First-principles data

- single Ru adatom on monolayer WSe2 under 3% of biaxial tension: r²SCAN+rVV10 distance to the nearest Se atom (at the easiest hop's saddle) 2.36 Å, height above the clean surface's outermost atom (at the easiest hop's saddle) 1.31 Å, Bader charge (at the easiest hop's saddle) 0.30 e, magnitude of its Hirshfeld spin moment (at the easiest hop's saddle) 1.76 μB
- isolated B adatom on Rh(110): RPBE (remark: not checked against measurements) adsorption energy from the free atom (negative if bound) -6.576 eV
- the reaction MoO2Br2* + Si* → MoO2Br* + SiBr* on Si-terminated tetragonal MoSi2(112) precovered with 16.9 Si per nm², 1.24 nm² cell: RPBE//rev-vdW-DF2 (remark: the surface itself rearranges; the layer rearranges into a lower form than its reference; the layer has a lower arrangement that the search missed) activation barrier from the separately adsorbed reactants 0.54 eV
- P21/c ZrO2 with 6.25% of the cations replaced by Sr and 12.5% by Nb, unstressed, disorder represented by a single Zr26Nb4Sr2O64 quasirandom cell: DFT (PBEsol) (remark: not checked against measurements) shortest edge of the pseudocubic cell 5.143 Å, middle edge of the pseudocubic cell 5.224 Å, longest edge of the pseudocubic cell 5.288 Å
- Pt on Ta's site in amorphous TaC, mean over sites: RPBE on r²SCAN geometries (remark: not checked against measurements; a learned potential made the glass) substitution energy (against bulk Pt and bulk Ta) 1.95 eV
- amorphous GaZnO_x (Ga/Zn = 5/1), Ga atom (bonded to 5 O; 2.84 Å from the defect) at interstitial H (charge +1; as a hydroxyl; nearest metals Ga at 2.4 Å, Ga at 2.4 Å, Ga at 2.8 Å, Ga at 3.0 Å and Ga at 3.1 Å): HSE06 on r²SCAN geometries (remark: such values missed their lab check; a learned potential made the glass) quadrupole coupling C_Q of ⁷¹Ga 21.7 MHz
- TiN(001)–amorphous Al2O3–TiN(001) junction with O added at an areal density of 5.2 nm⁻², N atom (bonded to 6 Ti at 2.11 to 2.27 Å; bonded to the added Ti; in the electrode's outer plane) at Ti on Al's site (2.2 Å into the amorphous Al2O3 from the electrode's outer plane) in a stack: PBEsol ΔSCF on r²SCAN geometries (remark: atoms' shifts narrowly missed their lab check; one small model of the interface; the stack has a lower, rebuilt form) core-level N 1s binding-energy shift (relative to the same atom without the defect) 0.25 eV, initial-state part of the N 1s shift (relative to the same atom without the defect) 0.30 eV, final-state (screening) part of the N 1s shift (relative to the same atom without the defect) -0.05 eV
- bare Si0.5Ge0.5(100) in the p(2×2) buckled-dimer reconstruction, Si atom (bonded to 3 C and N; one of 2 alike) of intact adsorbed SiMe3(NHSiMe3), θ = 0.82 nm⁻²: HSE06 ΔSCF on r²SCAN+rVV10 geometries (remark: its lab check passed, but had no case like this; one random arrangement of the alloy) core-level Si 2p3/2 binding energy (from the vacuum level of the adsorbate-free surface, calibrated to one measured line) 106.52 eV, core-level Si 2p3/2 binding-energy shift (relative to the substrate's own line) 2.30 eV
- vapor-phase conversion of MoI4 into MoH2I4 via H2 oxidative addition: transition-state theory with Eckart tunneling on ωB97M-V//ωB97X-D3(BJ) (remark: this method missed its lab check on rates; in ωB97M-V at 300 °C it's limited by the product's own Gibbs energy, so only an upper bound; needs a change of spin, so may be far slower; may be far slower at low pressure; a path in another spin may be far faster; the path was sought to a higher form of the product, so it may be slower) log10 of the reaction probability per collision (100 °C, singlet path, high-pressure limit) -20.2, log10 of the reaction probability per collision (200 °C, singlet path, high-pressure limit) -16.6, log10 of the reaction probability per collision (300 °C, singlet path, high-pressure limit) -14.3, log10 of the reaction probability per collision (400 °C, singlet path, high-pressure limit) -12.6
- Ga_As near the interface of pseudomorphic In0.5Ga0.5As on InP(001), 1.0 Å from interface 1 on the In0.5Ga0.5As side, at a site with 1 Ga and 3 In nearest neighbours: TASK (remark: one site in one model; shallow levels aren't counted) stable charge with the Fermi level at the VBM of In0.5Ga0.5As 0.00 e, stable charge with the Fermi level at the CBM of In0.5Ga0.5As -2 e
- bare TiN(111), ending in Ti, Ru atom (bonded to 3 Ti of the surface) of reacted RuO4 (split into Ru (on Ti) and 4 × O (on Ti)), θ = 1.08 nm⁻²: RPBE ΔSCF on r²SCAN+rVV10 geometries (remark: its lab check passed, but had no case like this; its calibration, in a metal, may not carry over; other products may be lower; less sure for a transition metal in a compound) core-level Ru 3d5/2 binding energy (from the Fermi level, calibrated to one measured line) 278.82 eV
- the gas-phase abstraction TiCpCl3 + SiCl3 → TiCpCl2 + SiCl4: transition-state theory with Eckart tunneling on ωB97M-V//ωB97X-D3(BJ) (remark: not checked against measurements; overstated, as the saddle lies below the reactants) log10 of the rate constant in cm³ molecule⁻¹ s⁻¹ (100 °C, high-pressure limit) -14.6, log10 of the rate constant in cm³ molecule⁻¹ s⁻¹ (200 °C, high-pressure limit) -15.0, log10 of the rate constant in cm³ molecule⁻¹ s⁻¹ (300 °C, high-pressure limit) -15.3, log10 of the rate constant in cm³ molecule⁻¹ s⁻¹ (400 °C, high-pressure limit) -15.5
- α-cristobalite SiO2(101) slab bearing 4.9 single silanols (≡Si-OH) per square nanometer of surface, band of the O-H stretch of hydrogen-bonded OH bonded to Si (one mode per cell) at the reacting site after the step Ta-O-H* + HfCl4 → Ta-O-HfCl3* + HCl (earlier: TaCl5 binds at O-H and loses Cl as HCl, then H2O replaces the grafted group's Cl with OH, releasing HCl (four times)), 1.6 nm² surface cell: rev-vdW-DF2 (remark: not checked against measurements; the product may have lower forms) infrared intensity (per cell, field normal to the surface) 210 km/mol
- cubic ordered Ga0.25Al0.75P (P-43m), N at an interstitial site (N_i), ordered alloy: DD-RSH-CAM (remark: a lower state may be missing; a charge may not be stable; this method missed its lab check) highest stable charge 2 e
- monoclinic zirconia, Tc substitutional on Zr (Tc_Zr), charge 0, spin 3/2, about C1 symmetry, nucleus: Tc with 6 O at 1.94 to 2.16 Å, part of the defect and with the most spin: DD-PBE0 on HSE06 geometries (remark: not checked against measurements) quadrupole coupling eQVzz/h of ⁹⁹Tc -11.5 MHz
- CH4 at the mono-Cl-terminated Ge(111) surface, one Cl per topmost Ge, adsorbed as the whole molecule, 0.80 per square nanometre: r²SCAN+rVV10 deformation energy of the surface 0.00 eV, deformation energy of the adsorbate 0.00 eV, interaction energy of the deformed adsorbate and surface -0.10 eV, nonlocal dispersion term of the adsorption energy -0.07 eV, zero-point energy change on adsorption 0.02 eV, highest harmonic wavenumber of the adsorbate 3147 cm-1